First-principles data

the reaction NH* → H* + N* on Mo(110) precovered with 12.5 NH per nm², 1.12 nm² cell; rev-vdW-DF2 (remark: this method missed its lab check on clean surfaces' barriers); reverse activation barrier from the separately adsorbed products: 1.56 eV; energy of the transition state less that on the clean surface, both relative to the gas: 1.08 eV
*NH3 → *NH2 + *H on NH*-precovered Ru(0001), 9.8 NH* nm⁻², 1.02 nm² cell; RPBE//rev-vdW-DF2 (remark: the layer rearranges into a higher form than its reference, and a lower one may exist); reverse activation barrier from the separately adsorbed products: 0.79 eV; energy of the transition state relative to the gas-phase reactant: 1.62 eV; energy of the transition state less that on the clean surface, both relative to the gas: 0.90 eV
decomposition of SiH2Cl2* into SiH2Cl* and Cl* over Si-terminated C54 TiSi2(111) with N(CH3)2 preadsorbed at 3.7 × 10¹⁴ cm⁻², 1.36 nm² cell; rev-vdW-DF2 (remark: this method missed its lab check on clean surfaces' barriers; the layer rearranges into a higher form than its reference, and a lower one may exist); reverse activation barrier from the separately adsorbed products: 0.97 eV; energy of the transition state relative to the gas-phase reactant: 0.64 eV
reaction MoO2Br2* + Si* → MoO2Br* + SiBr* on Si-terminated tetragonal MoSi2(112) precovered with 12.1 O per nm², 1.24 nm² cell; RPBE//rev-vdW-DF2 (remark: the surface itself rearranges; the layer has a lower arrangement that the search missed; the barrier may be too high, as the path starts above the reactants' lowest state; the saddle has no imaginary mode on a rigid slab; the layer rearranges into a higher form than its reference, and a lower one may exist; may include a further rebuilding of the surface); reverse activation barrier from the separately adsorbed products: 3.32 eV
the reaction C2H4* → CH2CH* + H* on Rh(111) precovered with 6.0 CH3C per nm², 1.01 nm² cell; RPBE//rev-vdW-DF2; reverse activation barrier from the separately adsorbed products: 0.71 eV; energy of the transition state less that on the clean surface, both relative to the gas: 0.88 eV
H2O* dissociation to OH* and H* on the Al/Ni-terminated NiAl(110) surface at a preadsorbed O coverage of 10.7 nm⁻², 0.94 nm² cell; optB88-vdW//rev-vdW-DF2 (remark: the same calculation in rev-vdW-DF2 missed its lab check on clean surfaces' barriers; the surface itself rearranges; an adsorbed state may be short-lived; the barrier may be too high, as the path starts above the reactants' lowest state); reverse activation barrier from the separately adsorbed products: 1.54 eV
the reaction Sc(Cp)* → Sc(cyclo[CCHCHCHCH])* + H* on Al/Sc-terminated Al3Sc(111) precovered with 13.8 Al per nm², 1.16 nm² cell; r²SCAN+rVV10//rev-vdW-DF2 (remark: the same calculation in rev-vdW-DF2 missed its lab check on clean surfaces' barriers; the surface itself rearranges); reverse activation barrier from the separately adsorbed products: 1.16 eV